DFT results

monoclinic K₂Mn₂US₆ in C2/m
functional: HSE06 hybrid DFT
calculated minimum vertical gap between the valence and conduction bands: 0.09 eV

monoclinic C₁₂H₁₈N₆O in C2/c
functional: r2SCAN+rVV10
minimum hydrogen–oxygen bond distance d_min: 0.98 Å
minimum carbon–hydrogen bond distance d_min: 1.08 Å
minimum carbon–nitrogen bond distance d_min: 1.28 Å

triclinic C₈H₃ClO₃ in P1̄
functional: r2SCAN+rVV10 shifted to the HSE06 gap
RI at 589 nm (vibration direction 24° from b): 1.65
refractive index at 589 nm at 35° to the c axis: 1.92
principal refractive index at 589 nm (32° from a): 2.09

monoclinic GaZrF₅ in C2/c
functional: r2SCAN meta-GGA
mean Bader charge on gallium atoms: 0.92 e
mean Bader charge on zirconium atoms: 2.88 e
mean Bader charge on fluorine atoms: -0.76 e

tetragonal CaLaCuAl₇ in P4mm
functional: r2SCAN meta-GGA
interband ε2 averaged over 800–2500 nm: 46

orthorhombic HfZr₂PdCu₂Al₃ in Amm2
functional: r2SCAN meta-GGA
abs. cross section per particle volume (small sphere in water, 400–700 nm): 15 μm²/μm³
abs. cross section per particle volume (small sphere in water, 700–1350 nm): 5.1 μm²/μm³

LiMn(CO3)(SO4) in P21
functional: r2SCAN+U
E above hull: 63 meV atom⁻¹
mass per unit volume: 2.54 g/cm^3

tetragonal CsLi₂BaCl₅ in P4/mmm
functional: r2SCAN with spin–orbit coupling
r2SCAN gap with SOC: 5.52 eV

FeSc7Br12 in R-3
functional: HSE06 hybrid DFT
calculated energy gap: 0.5 eV

rhombohedral TlAg₂GaF₆ in R3̄
functional: HSE06 hybrid DFT
calculated energy gap: 4.5 eV

tetragonal NbW₂ in I4/mmm
functional: r2SCAN meta-GGA
density of states at the Fermi level: 0.36 per eV per atom

Cs2GeSe4 in C2/m
functional: r2SCAN+rVV10
average Bader volume of Cs: 39.3 Å^3
average Bader volume of Ge: 15.9 Å^3
average Bader volume of Se: 38.0 Å^3

monoclinic RbHoSnTe₃ in P2₁/m
functional: r2SCAN+rVV10
minimum tin–tellurium bond distance d_min: 2.84 Å
minimum holmium–tellurium bond distance d_min: 3.02 Å
minimum rubidium–tellurium bond distance d_min: 3.61 Å

monoclinic BaIrIn in P2₁/c
functional: r2SCAN meta-GGA
density of states at the Fermi level: 0.44 per eV per atom

Ca8Al2Si in Immm
functional: r2SCAN meta-GGA
average volume per atom: 31 Å³ per atom

CsHoW2O8 in P-3m1
functional: r2SCAN meta-GGA
in-plane (ab) electron effective mass: 1.1 m₀
c-axis electron effective mass: 4.7 m₀

monoclinic CuCoF₅ in C2/c
functional: HSE06 hybrid DFT
max abs(m) in Co atomic spheres: 3.18 μB
max abs(m) in Cu atomic spheres: 0.80 μB

rhombohedral RaGa₂Sb₂O₇ in R32
functional: r2SCAN meta-GGA
valence-band hole effective mass within the ab plane: 3.6 m₀
hole effective mass along the c axis: 0.94 m₀

rhombohedral Sn₂(SO₄)₃ in R3̄
functional: r2SCAN meta-GGA
average Bader volume of Sn: 15.7 Å^3
average Bader volume of S: 3.6 Å^3
average Bader volume of O: 16.4 Å^3

tetragonal Ca₅Mg₃ in P4/mmm
functional: r2SCAN meta-GGA
remark: metallic, and in good metals electrons carry most of the heat
ratio of bulk to shear moduli (K/G): 1.66
longitudinal sound velocity vL: 5.07 km s⁻¹
speed of sound (transverse waves): 2.93 km s⁻¹
average speed of sound: 3.25 km s⁻¹
Debye temperature: 298 K
κ_min: 0.58 W/mK

monoclinic TlCuMnTe₂Se in P2₁/m
functional: r2SCAN+rVV10
average Bader volume of Tl: 28.8 Å^3
average Bader volume of Cu: 14.1 Å^3
average Bader volume of Mn: 11.8 Å^3
average Bader volume of Te: 34.1 Å^3
average Bader volume of Se: 26.8 Å^3

hexagonal LaGe₃ in P6₃/mmc
functional: r2SCAN meta-GGA
unscreened Drude plasma energy: 6.02 eV
smallest principal value of unscreened ħω_p: 3.79 eV
ħω of the lowest plasmon: 14.09 eV
solar absorptivity of the opaque material: 36 %
T_vis of a 10 nm film: 17 %
spectral width of the indefinite-permittivity range: 0.16 eV

tetragonal Ta₅B₂P in I4/mcm
functional: r2SCAN meta-GGA
N_5d(EF) of Ta in states/(eV·Ta atom): 0.24
N_2p(EF) of B in states/(eV·B atom): 0.043
N_3p(EF) of P in states/(eV·P atom): 0.022

triclinic Na₄Cr₃UO₁₄ in P1̄
functional: r2SCAN meta-GGA
average Bader volume of Na: 8.9 Å^3
average Bader volume of Cr: 7.2 Å^3
average Bader volume of U: 14.2 Å^3
average Bader volume of O: 17.2 Å^3